Task: estimate the PBEsol result for Sr3BiO6 (R-3) (+0.5% uniaxial strain along [0001]) (remark: doubtful: the average over energy may be far from the value at the Fermi level itself, and can even change the other way).
Answer: DOS near E_F (about ±0.2 eV) 1.126 states/eV per atom

Q: What does r2SCAN give for Co5Ge3 (No. 65) (+2.4% biaxial strain parallel to (010), zero out-of-plane strain)?
A: The DOS near E_F (about ±0.2 eV) is 0.654 states/eV per atom, the spin polarization P close to the Fermi level is -10.65 % and the largest local spin magnetic moment μ_spin is 1.325 Bohr magnetons.

Task: estimate the mBEEF result for RhAl2Cu2 (P4/m) (remark: doubtful: it relaxed to a cell whose proportions differ from the given one's by over 8%).
Answer: DOS near E_F (about ±0.2 eV) 0.291 states/eV per atom

Task: estimate the r2SCAN result for Ag3Al5 (No. 8) (+2% biaxial strain parallel to (001), zero out-of-plane strain).
Answer: DOS near E_F (about ±0.2 eV) 0.264 states/eV per atom, strain energy 9.039 meV per atom and average in-plane stress (tensile positive) 4.184 GPa

Task: estimate the HSE06 result for Zr4TaC4 (I4/m).
Answer: DOS near E_F (about ±0.2 eV) 0.409 states/eV per atom

Q: What does r2SCAN give for MgCuZn2Se4 (I-42m) (-1% uniaxial strain along [100]) (remark: doubtful: the average over energy may be far from the value at the Fermi level itself, and can even change the other way)?
A: The DOS near E_F (about ±0.2 eV) is 0.648 states/eV per atom.

Q: What does SOGGA give for Co3Ir4 (I4/mmm)?
A: The DOS near E_F (about ±0.2 eV) is 1.156 states/eV per atom, the spin polarization P close to the Fermi level is -13.28 % and the largest local spin magnetic moment μ_spin is 1.506 Bohr magnetons.

Q: What does LDA give for Rh2Co3 (No. 139) (at 6 GPa)?
A: The DOS near E_F (about ±0.2 eV) is 1.388 states/eV per atom, the spin polarization P close to the Fermi level is -13.65 % and the largest local spin magnetic moment μ_spin is 1.540 Bohr magnetons.

Task: estimate the PBEsol result for Pt4Ag3Sn (No. 139) (+2.4% biaxial strain parallel to (110), zero out-of-plane strain) (remark: doubtful: the k-mesh, or the interpolation on it, may be too coarse).
Answer: DOS near E_F (about ±0.2 eV) 0.369 states/eV per atom

Task: estimate the r2SCAN result for Ti2SiGe (C2/m) (+1% biaxial strain in the (100) plane).
Answer: DOS near E_F (about ±0.2 eV) 0.512 states/eV per atom

Q: What does r²SCAN+D3(BJ) give for TiMo2Se6 (P3m1) (+1.8% shear strain between [1-100] and [11-20])?
A: The DOS near E_F (about ±0.2 eV) is 0.154 states/eV per atom, the strain energy is 1.194 meV per atom and the σ_shear is 1.035 GPa.

Q: What does HSE06 give for Ni2In5 (No. 12)?
A: The DOS near E_F (about ±0.2 eV) is 0.357 states/eV per atom.